First-principles data

Ir(111), with a quarter layer of O in fcc hollows (2×2), Cl atom (in Cl4Mo; bonded to Mo) of reacted MoCl5 (split into Cl4Mo (on Ir and O) and Cl (on Ir)), coverage 0.98 per nm²
functional: PBEsol ΔSCF on r2SCAN+rVV10 geometries
remark: its lab check passed, but had no case like this; other products may be lower
core-level Cl 2p3/2 binding energy (from the Fermi level, calibrated to one measured line): 197.51 eV

W2C (P-31m, no. 162), Cl_i, P_Cl2 = 1 bar, solid solution only, compounds not considered
functional: PBEsol on rescaled r2SCAN geometries
remark: not checked against measurements
log10 of the solubility in Cl atoms per host atom (100 °C): -76.4
log10 of the solubility in Cl atoms per host atom (400 °C): -44.9
log10 of the solubility in Cl atoms per host atom (800 °C): -30.1

hexagonal GaN, Pt_Ga, charge +2, spin 1/2, about Cs symmetry, nucleus: Ga with 4 N at 1.92 to 2.01 Å, 3.28 Å from the atom with the most spin, mean of 2 alike
functional: PBEsol on HSE06 geometries
remark: the isotropic part lacks core polarization
isotropic ⁶⁹Ga hyperfine coupling a: 24.3 MHz
axial ⁶⁹Ga hyperfine coupling b (A∥ = a + 2b): 3.35 MHz

SiH3SiH2SiH2 on the Si-precovered (9.6 atoms nm⁻²), Si-terminated tetragonal WSi2(112) surface, lateral cell area: 1.24 nm²
functional: rev-vdW-DF2
remark: the surface itself rearranges
net Bader charge on the adsorbate: 0.02 e
work function change on adsorption: -0.14 eV
highest harmonic wavenumber of the adsorbate: 2136 cm-1

ruthenium diffusion along the Σ11 (113)[1-10] symmetric tilt grain boundary in face-centered cubic copper
functional: RPBE
remark: the same calculation in r2SCAN missed its lab check
energy of the substitutional Ru above the most stable state of Ru there: 0.00 eV
energy of the pair of substitutional Ru and a vacancy on Cu sites above the most stable state of Ru there: 0.81 eV

amorphous silicon nitride with excess silicon and 13 at.% incorporated H (SiN:H, simulated as Si52N56H16), reaction Si-Si + H2 → Si-H + H-Si of one molecule with one Si-Si bond, arithmetic mean across 3 typical bonds
functional: r2SCAN+rVV10
remark: this method missed its lab check on reaction energies; the glass is a bond-switching model
reaction energy (from the free gas and the empty glass, negative if favourable): 0.17 eV

bare Cu2O(111), surface Cu atom (bonded to O, and to F of the adsorbate; 0.7 Å below the adsorbate-free surface's top heavy atom) beside reacted HF (split into F (on Cu) and H (on O)), coverage 0.81 per nm²
functional: HSE06 ΔSCF on r2SCAN+rVV10 geometries
remark: its lab check passed, but had no case like this; another termination may be more stable; the surface is metastable, as it has a lower form; includes a rearrangement of the slab; other products may be lower; less sure for a transition metal in a compound
core-level Cu 2p3/2 binding-energy shift (relative to the substrate's own line): -0.07 eV

Al substituting for Co at the coincidence interface of B20 CoSi(001) with Ti-terminated TiN(111), substituting on the most compressed Co site, one solute atom per 1.15 nm², matched at 6:15 surface cells, rotated by 0°, TiN strained by 1.5% and -2.4%
functional: r²SCAN
remark: not checked against measurements; an idealized interface, with no sites tried inside the TiN; r2SCAN probably overstates its magnetism; the host has moments that may be an artifact; the interface was relaxed in a higher electronic state
segregation energy from a substitutional site in bulk CoSi (negative if bound): 0.13 eV

a-In-Ga-O (cation ratio In:Ga = 1:2), O atom (bonded to 3 Ga; 3.38 Å from the defect) at an O vacancy (charge +2; the missing O was bonded to 1 In and 2 Ga; nearest metals Ga at 2.0 Å, Ga at 2.3 Å, In at 2.5 Å, Ga at 2.9 Å and Ga at 3.1 Å)
functional: r²SCAN
remark: not checked against measurements; a learned potential made the glass; without the cell's charged background, about 0.2 eV higher per unit of positive charge; with the core hole its sign may differ
initial-state O 1s binding-energy shift (relative to its element's mean in the defect-free film): 0.56 eV
initial-state O 1s binding-energy shift (relative to the same atom without the defect): 0.15 eV

4H-SiC (P63mc), As on Si's site next to Be on Si's site, 4H polytype, charge 0, spin 1/2, on the hexagonal site of Si and the quasi-cubic site of Si, about C1 symmetry, nucleus: C with 1 Be at 1.82 Å and 3 Si at 1.84 to 1.86 Å, 3.2 Å from the atom with the most spin
functional: PBEsol on HSE06 geometries
isotropic ¹³C hyperfine coupling a: 7.54 MHz
axial ¹³C hyperfine coupling b (A∥ = a + 2b): 6.66 MHz
net spin on the atom (in its Voronoi cell): 0.062 electrons

amorphous Sc2O3, one H2 molecule, at one cell's lowest site, centred 2.25 Å from the nearest atom of the undisturbed glass, closest contact H to O 2.06 Å
functional: r2SCAN+rVV10
remark: not checked against measurements; a learned potential made the glass; for the intact gas, which may also react with the glass
solution energy (from the free gas, negative if bound): 0.10 eV
zero-point correction to the solution energy: 0.16 eV

Mo(110)-(2×1) with 0.5 ML of O in threefold hollow sites, N atom (bonded to 2 C and Hf, and to Mo of the surface; one of 2 alike) of intact adsorbed Hf(NEtMe)4, coverage = 0.55/nm2
functional: r2SCAN ΔSCF on r2SCAN+rVV10 geometries
remark: its lab check passed, but had no case like this; at best metastable, as a reacted form is lower
core-level N 1s binding energy (from the Fermi level, calibrated to one measured line): 397.64 eV